Calculated properties

Compound, Space group, Functional, Calculated VBM–CBM gap [eV]
Mo2O11V2, P1, HSE06 hybrid DFT, 2.54
TlAgMg24Cd6O32, Cm, r²SCANh, 1.94
CrNb14O15, Pmmm, r2SCAN meta-GGA, 0.00
AgLa3Sb2Te2, I2_12_12_1, r²SCAN+rVV10, 0.31